We ran DFT-PBE on A15 Ta3Si [Pm-3n] (-3% [110] uniaxial strain) and found that its density of states within about 0.2 eV of the Fermi level is 1.006 states/eV per atom, its energy relative to the unstrained cell is 9.136 meV/atom and its uniaxial stress, positive in tension is -6.009 GPa.
We ran WC on Cu3Sn [P63/mmc] (at 3 GPa) (remark: doubtful: the k-mesh, or the interpolation on it, may be too coarse) and found that its density of states within about 0.2 eV of the Fermi level is 0.294 states/eV per atom.
When Fe2PtNi5 [P4/mmm] (+1% uniaxial strain along [001]) is calculated with DFT (LDA), the density of states within about 0.2 eV of the Fermi level is 0.892 states/eV per atom, the spin polarisation near the Fermi level is -58.89 % and the largest spin moment on one atom is 2.803 μB.
We ran DFT-r2SCAN on Ge5 Si2 Sn1 [R3m] and found that its density of states within about 0.2 eV of the Fermi level is 0.030 states/eV per atom.
When SrPbO3 [Pm-3m] is calculated with vdW-DF-cx, the density of states within about 0.2 eV of the Fermi level is 0.144 states/eV per atom.
When N1 Ti1 W1 [P3m1] is calculated with revPBE, the density of states within about 0.2 eV of the Fermi level is 0.427 states/eV per atom and the mean Fermi velocity is 5.211 10⁵ m/s.
When Co1 Fe2 Ni4 Pt1 [Pmm2] (+4.5% [010] uniaxial strain) is calculated with DFT-PBEsol, the density of states within about 0.2 eV of the Fermi level is 0.696 states/eV per atom, the spin polarisation near the Fermi level is -51.51 %, the largest spin moment on one atom is 2.896 μB, the energy relative to the unstrained cell is 14.97 meV/atom and the uniaxial stress, positive in tension is 9.783 GPa.
When NbMo3 [Pm-3m] is calculated with TPSS, the density of states within about 0.2 eV of the Fermi level is 1.554 states/eV per atom and the mean Fermi velocity is 3.621 10⁵ m/s.
When Cu2 N1 P1 Pb1 [P4/mmm] (under 2 GPa pressure) is calculated with DFT-PBE, the density of states within about 0.2 eV of the Fermi level is 0.617 states/eV per atom.
When C1 N1 Nb2 [R-3m] ((10-10) biaxial strain, ε = +1.5%) is calculated with DFT-PBE, the density of states within about 0.2 eV of the Fermi level is 0.317 states/eV per atom and the mean Fermi velocity is 7.095 10⁵ m/s.
We ran rSCAN on Ta2W3N5 [P-6m2] (on the lattice of V2W3N5) and found that its density of states within about 0.2 eV of the Fermi level is 0.300 states/eV per atom.
We ran DFT-PBE on C3 Ge1 Si4 [P-4m2] and found that its density of states within about 0.2 eV of the Fermi level is 0.180 states/eV per atom.
We ran DFT-PBEsol on Ni1 Si4 Ti1 [Amm2] (under 5 GPa pressure) (remark: doubtful: the average over energy may be far from the value at the Fermi level itself, and can even change the other way) and found that its density of states within about 0.2 eV of the Fermi level is 0.561 states/eV per atom.
When hcp cadmium metal (under 1.5 GPa pressure) is calculated with DFT-PBEsol, the density of states within about 0.2 eV of the Fermi level is 0.215 states/eV per atom and the mean Fermi velocity is 14.41 10⁵ m/s.
We ran rVV10 on C1 N2 Zr3 [P-3m1] ((0001) biaxial strain, ε = +2%) and found that its density of states within about 0.2 eV of the Fermi level is 0.320 states/eV per atom, its energy relative to the unstrained cell is 14.13 meV/atom and its mean in-plane stress, positive in tension is 8.779 GPa.
We ran DFT (LDA) on WMoCo6 [P-6m2] (+3% uniaxial strain along [11-20]) and found that its density of states within about 0.2 eV of the Fermi level is 0.923 states/eV per atom, its spin polarisation near the Fermi level is -4.53 % and its largest spin moment on one atom is 0.247 μB.